Computed values

With r²SCAN, we obtain for Pb2SSe [C2/m] a lattice constant a of 14.26 Å, a lattice constant b of 4.297 Å, a lattice constant c of 7.437 Å, a density of 7.779 g/cm³, a mean distance to the nearest neighbour of 3.018 Å and a β of the conventional cell of 99.97 °.

With PBE, we obtain for LaPtInSi2 [Pmm2, no. 25] (+2% uniaxial strain parallel to [100]) a lattice constant a of 4.462 Å, a lattice constant b of 4.494 Å, a lattice constant c of 10.33 Å, a density of 8.097 g/cm³, a mean distance to the nearest neighbour of 2.673 Å and a shortest distance from Si to its first shell of neighbours of 2.430 Å.